1. HfIn2SiO7 in #8: DFT-PBEsol mean interatomic distance between hafnium and its 5 nearest neighbouring atoms 2.007 Å, mean interatomic distance between silicon and its 5 nearest neighbouring atoms 1.891 Å